{"compound": "Ba7ZrTa8O16N8", "space_group": "Pm", "method": "r²SCAN", "shear modulus μ [GPa]": 93, "elastic modulus [GPa]": 233}
{"compound": "Sr2CoCrO6", "space_group": "Cm", "method": "r²SCAN+U", "shear modulus μ [GPa]": 80, "elastic modulus [GPa]": 202}
{"compound": "Sc6MgRu5", "space_group": "Immm, #71", "method": "r²SCAN", "shear modulus μ [GPa]": 51, "elastic modulus [GPa]": 134}
{"compound": "GdPd2Ga", "space_group": "Pnma, #62", "method": "r²SCAN", "shear modulus μ [GPa]": 35, "elastic modulus [GPa]": 95}
{"compound": "AcAgBi2", "space_group": "P4/nmm, #129", "method": "r²SCAN+rVV10", "shear modulus μ [GPa]": 25, "elastic modulus [GPa]": 65}
{"compound": "SrIBr", "space_group": "Pnma", "method": "r²SCAN+rVV10", "shear modulus μ [GPa]": 15, "elastic modulus [GPa]": 40}
{"compound": "Cs2GeSe3", "space_group": "C2/m, #12", "method": "r²SCAN", "shear modulus μ [GPa]": 6, "elastic modulus [GPa]": 15}
{"compound": "K2Sn2S3", "space_group": "I213, #199", "method": "r²SCAN+rVV10", "shear modulus μ [GPa]": 4, "elastic modulus [GPa]": 11}
{"compound": "12R-Cs2NaCrF6", "method": "r²SCAN+U", "shear modulus μ [GPa]": 20, "elastic modulus [GPa]": 52}
{"compound": "ZrTi5C6", "space_group": "C2/m, #12", "method": "r²SCAN", "shear modulus μ [GPa]": 183, "elastic modulus [GPa]": 442}
{"compound": "Cd2Sn2Sb3N", "space_group": "C2, #5", "method": "r²SCAN+rVV10", "shear modulus μ [GPa]": 20, "elastic modulus [GPa]": 54}
{"compound": "A15 V3Ni", "method": "r²SCAN", "shear modulus μ [GPa]": 105, "elastic modulus [GPa]": 269}
{"compound": "IrCdIn", "space_group": "Pmmm, #47", "method": "r²SCAN", "shear modulus μ [GPa]": 54, "elastic modulus [GPa]": 142}
{"compound": "HgGa4Sb4Te", "space_group": "R3m, #160", "method": "r²SCAN+rVV10", "shear modulus μ [GPa]": 29, "elastic modulus [GPa]": 74}
{"compound": "ScHf3Si4", "space_group": "Pmm2, #25", "method": "r²SCAN+rVV10", "shear modulus μ [GPa]": 95, "elastic modulus [GPa]": 236}
{"compound": "Ba2Ta15O32", "space_group": "R-3, #148", "method": "r²SCAN", "shear modulus μ [GPa]": 79, "elastic modulus [GPa]": 201}
{"compound": "Ca2Pd2Bi", "space_group": "Fdd2, #43", "method": "r²SCAN", "shear modulus μ [GPa]": 19, "elastic modulus [GPa]": 52}
{"compound": "nine-layer rhombohedral BaRuO3", "method": "r²SCAN", "shear modulus μ [GPa]": 45, "elastic modulus [GPa]": 120}
{"compound": "Ca5Ge3O", "space_group": "I4/mcm, #140", "method": "r²SCAN", "shear modulus μ [GPa]": 32, "elastic modulus [GPa]": 77}
{"compound": "MgCoAs2O7", "space_group": "P1", "method": "r²SCAN+U", "shear modulus μ [GPa]": 52, "elastic modulus [GPa]": 135}
{"compound": "La3Ag4Si4", "space_group": "Immm", "method": "r²SCAN", "shear modulus μ [GPa]": 46, "elastic modulus [GPa]": 117}
{"compound": "Cr3Ni12Zn", "space_group": "P4/mmm, #123", "method": "r²SCAN", "shear modulus μ [GPa]": 97, "elastic modulus [GPa]": 249}
{"compound": "SrCaU2O8", "space_group": "R-3m, #166", "method": "r²SCAN", "shear modulus μ [GPa]": 61, "elastic modulus [GPa]": 162}
{"compound": "Y3C", "space_group": "P-3m1, #164", "method": "r²SCAN+D4", "shear modulus μ [GPa]": 31, "elastic modulus [GPa]": 78}